{"compound": "Ti2Pd3", "space_group": "Cmcm", "system": "(010) surface, 4.7 Å film", "method": "optPBE-vdW", "remark": "doubtful: it includes the strain energy of another functional's geometry", "surface energy [J/m2]": 1.6}
{"compound": "Ge1 Mo1 Pt2 Si2", "system": "(010)-cut slab, about 9 Å thick (on the ordered crystal's own axes)", "method": "DFT-LDA", "work function φ [eV]": 4.4}
{"compound": "F1 Se1 Y1", "space_group": "P-6m2, No. 187", "system": "Zr at the Y position (Zr(Y)), 1 in 8", "method": "HISS", "calculated widest gap in the density of states around EF [eV]": 1.474, "calculated occupied-unoccupied gap [eV]": 0.434, "highest spin magnetic moment among all atomic sites [Bohr magnetons]": 0.496}
{"compound": "In7 Pd2 Sc1", "space_group": "I4/mmm, No. 139", "system": "(100)-oriented surface, 6.8 Å film", "method": "HSE06 hybrid DFT", "remark": "doubtful: it includes the strain energy of another functional's geometry", "surface energy [J/m2]": 0.9}
{"compound": "O2 Zr1", "system": "(110)-cut slab, about 7 Å thick, with Se for the outermost O", "method": "HSE12s", "conduction band minimum below the vacuum level [eV]": 4.6}
{"compound": "SnTe2", "space_group": "P63mc", "method": "r2SCAN meta-GGA", "density of states within about 0.4 eV of the Fermi energy [states/eV per atom]": 0.418}
{"compound": "S5 Sc6 Se1", "space_group": "C2/m, No. 12", "system": "P at the S position (P(S)) (site 2 of 3), 1 in 20", "method": "HSE06 hybrid DFT", "ΔE_sub [eV]": 0.4}
{"compound": "SrZnOTe", "space_group": "P63mc", "system": "neutral Zn-on-Sr antisite, 32-atom cell, from the pure elements", "method": "SevenNet-0 (machine-learned potential)", "formation enthalpy [eV]": 3.8}
{"compound": "Ca1 Cl2 Cs2 I2", "space_group": "I4/mmm, No. 139", "method": "r2SCAN meta-GGA", "calculated band gap [eV]": 5.0}
{"compound": "As1 Ca1 Mg1 Sb1 Sr1", "space_group": "Cmc21, No. 36", "system": "(100)-oriented surface, 4.5 Å film", "method": "HSE06 hybrid DFT", "surface energy [J/m2]": 0.7}
{"compound": "Pt4 W1", "space_group": "I4/m, No. 87", "method": "EAM (force field)", "remark": "without LO-TO splitting", "highest optical phonon frequency at Γ [cm⁻¹]": 145}
{"compound": "Pt4NiGa", "space_group": "Cmmm", "system": "(100) surface, 7.8 Å film", "method": "PBEsol+SOC", "density of states within about 0.2 eV of the Fermi energy [states/eV per atom]": 1.035, "highest spin magnetic moment among all atomic sites [Bohr magnetons]": 0.429, "maximum on-site orbital magnetic moment (absolute value) [Bohr magnetons]": 0.043}